Simulation summary

compound, space group, functional, remark, electronic DOS in a window of about ±0.2 eV centered on the Fermi energy [states/eV per atom]
Ta3MoSe6, "R3, rhombohedral", DFT-PBE, "doubtful: the average over energy may be far from the value at the Fermi level itself, and can even change the other way", 0.615